Simulation summary

GaP(001) covered by Pd was studied in DFT-r2SCAN, where its interface energy equals -1.49 J/m².
Within r2SCAN+rVV10, hexagonal MoSe2(0001) covered by cubic PbS(100) is found to have a work of separation of 0.42 J/m², a shortest distance across of 3.56 Å and an interface dipole of -0.18 eV.
Within r2SCAN+rVV10, cubic InP(100) covered by tetragonal BaWO4(001) is found to have a work of separation of 0.81 J/m², a shortest distance across of 2.37 Å and an interface dipole of -0.88 eV.
a B3 BeTe(110)/tetragonal CuAlSe2(110) stack was studied in r2SCAN+rVV10 with dielectric-dependent hybrid r2SCAN band edges (remark: this method missed its lab check), where its conduction offset (film less substrate) equals 0.62 eV.
6H-SiC(000-1) covered by Yb3Ge5 was studied in DFT-r2SCAN, where its interface energy equals 2.01 J/m².
Within r2SCAN+rVV10, polar orthorhombic ZrO2(100) covered by scheelite-type CaWO4(001) is found to have a work of separation of 2.23 J/m², a shortest distance across of 2.20 Å and an interface dipole of -0.28 eV.
Within r2SCAN+rVV10 with HSE06 band edges, tetragonal LaOCl(001) with a hexagonal NbB2(10-11) overlayer (remark: this method failed a lab check: a barrier's change between two metals on one substrate) is found to have an electron barrier of 1.43 eV and a hole barrier of 4.18 eV.
Within r2SCAN+rVV10 with HSE06 band edges, rhombohedral AlF3(0001) with a face-centered cubic Rh(111) overlayer (remark: this method failed a lab check: a barrier's change between two metals on one substrate) is found to have an electron barrier of 3.96 eV and a hole barrier of 6.79 eV.